half-Heusler LiCdAs [F-43m], (110) surface, 4.5 Å film; PBEsol+D3(BJ); E_vac − E_VBM: 4.4 eV
cobalt sulfoantimonide (CoSbS) [P2₁3, no. 198], P substituting for S, 1 out of 8; r²SCAN; a: 5.822 Å; mean dopant–neighbour distance over the 4 closest atoms: 2.359 Å; change in cell volume per atom: -0.232 %
fluorite-type cobalt disilicide [Fm3̄m, no. 225], Cu substituting for Co, 1 out of 8; PBE; a: 5.381 Å; mean dopant–neighbour distance over the 8 closest atoms: 2.403 Å; change in cell volume per atom: 1.225 %
InGaAl2S6 [Cm], (010) surface, 5.5 Å film; PBE; EA: 4.0 eV
Zr3S4Se2, neutral Zr vacancy (site 2 of 2) in a sheet, 27-atom cell; PBEsol; work function: 6.4 eV
beta-bismuth tetratitanate, Si substituting for Bi, 1 out of 4; r²SCAN (remark: doubtful: it includes the strain energy of another functional's geometry); energy of substitution: -0.8 eV
YScN₂(110) surface [P4/mmm, no. 123], 9.5 Å thick film; r2SCAN+rVV10; calculated min. direct gap: 0.500 eV
rock-salt silver(I) bromide(001) surface, 11.7 Å thick film; r²SCAN; E_vac − E_VBM: 5.8 eV [measured: AgBr (Fm-3m): ionisation energy 6 eV (photoemission threshold)]
dhcp gold(0001) surface, 4.8 Å thick film; PBE; surface energy: 1.0 J m-2 [measured: Au (Fm-3m): mean surface energy 1.35 J/m² (solid-vapor interface)]
BiPO4 [Cmcm], (100) surface, 10.5 Å film; WC; EA: 4.1 eV
Mo2SBr2 [Cmcm], Te substituting for Br (2-fold site), 1 in 12; r2SCAN+D3(BJ); calculated largest energy gap near the Fermi level: 0.830 eV; calculated HOMO-LUMO energy gap ΔEHL: 0.071 eV [measured: Mo2SBr2 (Cmcm): band gap 1.64 eV (single crystal, 298 K, cleaved surface, p-type, scanning tunneling spectroscopy)]
MoRu₃ [P6₃/mmc, no. 194], neutral missing Ru atom, 24-atom simulation cell; r²SCAN; N(E) within ~0.4 eV of EF: 0.956 states/eV per atom